- clean p(2×2) Si(100) with tilted (buckled) surface dimers and adsorbed ClF<sub>3</sub>, coverage 0.85 per nm², reacted: split into Cl (on Si) and 3 × F (on Si), 3 Cl-F bonds opened: rev-vdW-DF2//r2SCAN+rVV10 (remark: the same calculation in r2SCAN+rVV10 missed its lab check) reactive adsorption energy from the gas (negative if exothermic) -13.99 eV
- SiF<sub>3</sub> on α-cristobalite SiO<sub>2</sub>(101) with 4.9 single silanols per nm², coverage 0.61 per nm², reacted: its Si on 1 O, H came loose from the slab, and in the surface 2 O-H bonds opened and 1 O-H bond formed: RPBE-D3//r2SCAN+rVV10 (remark: the same calculation in r2SCAN+rVV10 missed its lab check; other products may be lower) reactive adsorption energy from the gas (negative if exothermic) -0.62 eV